Computed values

SnSi₇ [P3m1], +2% biaxial strain in the (0001) plane, other dimensions held
functional: GFN1-xTB (tight binding)
strain energy Es: 9.192 meV atom⁻¹
direction-averaged in-plane stress σip (positive for tension): 3.097 GPa

SiO2 [Pccn], +3% biaxial strain in the (100) plane, other dimensions held
functional: non-SCC DFTB (tight binding)
strain energy Es: 21.43 meV atom⁻¹
direction-averaged in-plane stress σip (positive for tension): 8.425 GPa

HfZrTiSe₆, nanosheet, +1.5% biaxial strain in its plane
functional: WC
strain energy Es: 3.395 meV atom⁻¹
mean normal membrane stress (tension positive): 1.188 N/m

SrTl [Pm3̄m], -1.2% biaxial strain in the (001) plane
functional: MACE-MPA-0 (machine-learned potential)
strain energy Es: 1.549 meV atom⁻¹
direction-averaged in-plane stress σip (positive for tension): -0.594 GPa

Ga3Al3P4As2 [Pmm2], +2% uniaxial strain along [010]
functional: GGA-PBE
strain energy Es: 3.085 meV atom⁻¹
axial stress under uniaxial loading (tensile positive): 2.322 GPa

Al₁₂Sb₃PAs₈ [Cm], +1.5% biaxial strain in the (001) plane
functional: GFN1-xTB (tight binding)
strain energy Es: 2.816 meV atom⁻¹
direction-averaged in-plane stress σip (positive for tension): 1.311 GPa

KCu₄Se₃ [P4/mmm], +2.4% uniaxial strain along [100]
functional: MACE-MPA-0 (machine-learned potential)
strain energy Es: 1.569 meV atom⁻¹
axial stress under uniaxial loading (tensile positive): 1.011 GPa

HfSSe [P3m1], +3% biaxial strain in the (0001) plane
functional: PBE+D3(BJ)
strain energy Es: 17.33 meV atom⁻¹
direction-averaged in-plane stress σip (positive for tension): 4.140 GPa

Cd₂SSe [P4/mmm], +0.8% uniaxial strain along [001]
functional: MACE-MPA-0 (machine-learned potential)
strain energy Es: 0.371 meV atom⁻¹
axial stress under uniaxial loading (tensile positive): 0.658 GPa

Fe₃RhN [Pm3̄m], -0.8% biaxial strain in the (111) plane
functional: MACE-MPA-0 (machine-learned potential)
strain energy Es: 1.319 meV atom⁻¹
direction-averaged in-plane stress σip (positive for tension): -2.342 GPa

CdInGaO₄ [Imma], -2.25% biaxial strain in the (100) plane, other dimensions held
functional: GGA-PBE
remark: doubtful
strain energy Es: 15.34 meV atom⁻¹

Zn2SnO4 [Pbam], +0.5% biaxial strain in the (001) plane
functional: GGA-PBE
strain energy Es: 0.360 meV atom⁻¹
direction-averaged in-plane stress σip (positive for tension): 1.177 GPa

Ti₃PtSi₄ [Pm], +1.6% biaxial strain in the (001) plane, other dimensions held
functional: MACE-MPA-0 (machine-learned potential)
strain energy Es: 7.350 meV atom⁻¹
direction-averaged in-plane stress σip (positive for tension): 4.855 GPa

InAlSb₂ [P3m1], -0.75% uniaxial strain along [11-20]
functional: PET-MAD-S 1.6 (machine-learned potential)
strain energy Es: 0.371 meV atom⁻¹
axial stress under uniaxial loading (tensile positive): -0.487 GPa

high-temperature clinoenstatite (MgSiO₃), +2% uniaxial strain along [001], other dimensions held
functional: PET-MAD-S 1.6 (machine-learned potential)
strain energy Es: 2.968 meV atom⁻¹
axial stress under uniaxial loading (tensile positive): 4.406 GPa

Ba2SrTi3O9 [Amm2], -2.4% biaxial strain in the (001) plane
functional: GGA-PBEsol
strain energy Es: 17.42 meV atom⁻¹
direction-averaged in-plane stress σip (positive for tension): -9.570 GPa

TaMoCo₂ [Cmmm], +1.2% shear strain between [001] and [100]
functional: PET-OMat-S (machine-learned potential)
strain energy Es: 0.106 meV atom⁻¹
τ: 0.213 GPa

AgCu5Sn2 [Pm], +2% biaxial strain in the (010) plane
functional: PET-MAD-S 1.6 (machine-learned potential)
strain energy Es: 4.904 meV atom⁻¹
direction-averaged in-plane stress σip (positive for tension): 2.585 GPa

Si₂GeSn [Pmm2], -1.6% biaxial strain in the (001) plane
functional: GGA-PBE
strain energy Es: 5.042 meV atom⁻¹
direction-averaged in-plane stress σip (positive for tension): -2.001 GPa

Si [C2/m], +3.6% uniaxial strain along [100]
functional: PET-MAD-S 1.6 (machine-learned potential)
strain energy Es: 10.07 meV atom⁻¹
axial stress under uniaxial loading (tensile positive): 4.242 GPa

Ge₂Ga₂Te₅ [P3̄m1], +3% biaxial strain in the (0001) plane, other dimensions held
functional: r2SCAN+rVV10
remark: doubtful
strain energy Es: 16.04 meV atom⁻¹

Ga-II [I4̄3d], -1% biaxial strain in the (111) plane
functional: PET-OMAD-S (machine-learned potential)
strain energy Es: -1.383 meV atom⁻¹
direction-averaged in-plane stress σip (positive for tension): 0.207 GPa

NbSSe, nanosheet, -0.5% biaxial strain in its plane
functional: PET-OMAD-S (machine-learned potential)
strain energy Es: 0.535 meV atom⁻¹
mean normal membrane stress (tension positive): -0.529 N/m

cubic Na₂S, +0.8% biaxial strain in the (001) plane
functional: PET-OMat-S (machine-learned potential)
strain energy Es: 0.548 meV atom⁻¹
direction-averaged in-plane stress σip (positive for tension): 0.466 GPa